Calculated properties

r2SCAN-L run on FeCo5Ga2 in I4/mmm, +2% uniaxial strain along [100] finished: density of states within about 0.2 eV of the Fermi level = 0.684 states/eV per atom, spin polarisation near the Fermi level = -47.15 %, largest spin moment on one atom = 2.840 μB
TM run on Ti₄In₂Sn₅Ge in Cm, No. 8 (remark: doubtful: it includes the strain energy of another functional's geometry) finished: energy of formation = -0.33 eV per atom
r²SCAN run on GaNbO₄ in P1, No. 1, ordered P1 structure with 62% unlike-atom pairs finished: density = 5.001 g/cm³, mean distance to the nearest neighbour = 1.875 Å, lattice constant a = 6.497 Å, lattice constant b = 7.480 Å, lattice constant c = 7.708 Å
rVV10 run on hexachlorobenzene (C₆Cl₆) finished: hole mass (harmonic mean over directions) = 1.455 m_e